Computed values

crystal; system; functional; remark; trap energy ET − EV for the +2/0 transition, with respect to the a-Si3N4 valence band [eV]; thermodynamic transition level (+2/0), energy below the conduction band minimum of amorphous Si3N4 [eV]; trap energy ET − EV for the +2/0 transition, with respect to the a-SiO2 valence band [eV]; thermodynamic transition level (+2/0), energy below the conduction band minimum of amorphous SiO2 [eV]; trap energy ET − EV for the 0/-1 transition, with respect to the a-Si3N4 valence band [eV]; thermodynamic transition level (0/-1), energy below the conduction band minimum of amorphous Si3N4 [eV]
O vacancy near the interface of SiO2 on Si3N4 (model 2); layer: amorphous SiO2, distance from interface 1: 0.6 Å, bonded atoms: 2 Si; HSE06; "one site in one model; this method missed its lab check"; 0.73; 3.71; 3.48; 4.00; 3.41; 1.03